Simulation summary

Task: estimate the RPBE on rescaled rev-vdW-DF2 geometries result for inward hopping of F at the Al termination of NiAl(100) (most weakly bound atom of a 4.5 atoms/nm² F adlayer (3 per cell), the rest remaining adsorbed, from its most stable subsurface site within 2.15 Å of the surface to its most stable site at a depth of 2.15–4.3 Å) (remark: not checked against measurements; metastable, as a structure with another adatom moved lies lower).
Answer: overall energy barrier without zero-point correction 0.97 eV

Task: estimate the HSE06-D3(BJ)//r²SCAN+rVV10 result for the reaction OH* + HCOOH → O2CH* + H2O (surface group's replacement) on monoclinic HfO2(-111) bearing 2.3 terminal OH and 2.3 bridging OH per nm² (hydroxylated) (calculated in a cell of 1.31 square nanometers) (remark: not checked against measurements; no saddle was found).
Answer: overall kinetic barrier (largest E_later − E_earlier over all pairs of states, counting desorption) 1.01 eV

Task: estimate the HSE06-D3(BJ)//r²SCAN+rVV10 result for the etch step (*N)(*O)2Si(NH2) + HF(g) + NH3(g) → (*N)(*O)SiF(NH2) + *OH + NH3(g) (HF breaking the Si-O back bond, with NH3 as the proton's relay) on a-Si2N2O with coverages of 1.7 nm⁻² for NH2, 3.4 nm⁻² for OH and 3.4 nm⁻² for NH (cleavage of the 1.63 Å bond of the Si initially coordinated by O at 1.63 and 1.64 Å and N at 1.71 and 1.72 Å, cell area 1.18 nm²) (remark: r2SCAN+rVV10 missed its lab check on barriers; a better way to the gas may need less; a higher saddle may lie on the way; a proton is already shared or passed in the adsorbed state; its edge-sharing tetrahedra may be unusually reactive; one patch of a glass that a learned potential made; one site of one small amorphous model; other bonds change too; the saddle covers only a later part of the step; the surface is metastable, as it has a lower form).
Answer: overall barrier height (greatest energy of any state above any preceding one, desorption steps included) 1.38 eV

Q: What does RPBE//r²SCAN+rVV10 give for the etch step (*Ge)GeBr3 + H(g) → *Ge• + GeHBr3(g) (H• breaking the last Ge-Ge back bond) on mono-H-terminated Ge(111), one H per top-layer Ge (simulation cell with a 1.25 nm² cross-section parallel to the surface) (remark: r2SCAN+rVV10 missed its lab check on barriers; no saddle was found; semilocal DFT tends to lower or remove radicals' barriers)?
A: The overall barrier height with desorption, max(Ej − Ei) for state j after state i is 0.00 eV.